First-principles data

- 4H-SiC, vacancy–arsenic complex (VC–AsSi), most stable geometry for each charge state: DD-r2SCAN (remark: not checked against measurements) lowest eigenvalue of the elastic dipole tensor in charge state 0 (positive for lattice expansion) -12.6 eV, median of the three elastic dipole tensor eigenvalues for the defect with charge 0 (positive when the crystal tends to expand) 5.0 eV, largest principal value of the elastic dipole tensor in charge state 0 (positive for lattice expansion) 13.8 eV
- β-Si3N4 (P63/m), interstitial N, charge +2, spin 1/2, about Cs symmetry, nucleus: N with 3 Si at 1.67 to 1.73 Å, 3.67 Å from the atom with the most spin: HSE06 p contribution to the site's PAW-sphere spin magnetisation 0.016 electrons